An isolated sheet of monoclinic W2S3Se (No. 8) (2 layers) was studied in PET-OMAD-S+D3(BJ) (machine-learned potential), where its cleavage energy equals 0.95 J/m2.

V_Pt[0] in orthorhombic OsPtO4 (No. 65) (24-atom cell, from the pure elements) was studied in SevenNet-l3i5 (machine-learned potential), where its formation energy equals 1.14 eV.

An isolated sheet of 1T-titanium(IV) selenide (No. 164) (1 layer) was studied in PBE+D3(BJ), where its mean distance to the nearest neighbour equals 2.549 Å, its height between the outermost atoms equals 3.137 Å and its lattice constant a equals 3.480 Å.

Within PBEsol, Sc3Al2N5 (C2/m) is found to have a formation energy of -1.71 eV/atom.

The (11-20) facet of rhombohedral CoAl3 (No. 166) (7.0 Å film) was studied in PBEsol, where its surface energy equals 1.60 J/m2.

cubic AuAlGa (No. 216) was studied in r2SCAN, where its density equals 8.908 g/cm³, its mean distance to the nearest neighbour equals 2.610 Å, its mean distance from Al to its 4 nearest neighbours equals 2.610 Å and its mean distance from Ga to its 4 nearest neighbours equals 2.610 Å.

Within PBE, the (11-20) facet of hexagonal beryllium (No. 194) (3.4 Å film) is found to have a surface energy of 2.11 J/m2. Experimentally, Be (hcp, P63/mmc) has a mean surface energy of 1 J/m².

orthorhombic HfZr3N4 (No. 44) was studied in PBEsol, where its density of states within about 0.4 eV of the Fermi level equals 0.256 states/eV per atom.

The (1 1 0) facet of orthorhombic AgCuAl2 (No. 47) (10.2 Å film) was studied in PW91, where its density of states within about 0.2 eV of the Fermi level equals 0.371 states/eV per atom.

Within PBE, As_S (site 5 of 5) in trigonal Mg2Zn4S5Se (No. 156) (1 in 15) is found to have a lattice constant a of 3.935 Å, a lattice constant c of 19.61 Å, a mean distance from the doped site to its 4 nearest neighbours of 2.538 Å and a change in volume per atom of 1.102 %.

S_Se[0] in trigonal Ti2S3Se (No. 156) (24-atom cell) was studied in LDA (remark: doubtful: the average over energy may be far from the value at the Fermi level itself, and can even change the other way), where its density of states within about 0.4 eV of the Fermi level equals 0.431 states/eV per atom.

Bi substituting for Ti in rock-salt TiN (Fm-3m) (1 in 16) was studied in LDA, where its density of states within about 0.4 eV of the Fermi level equals 0.383 states/eV per atom.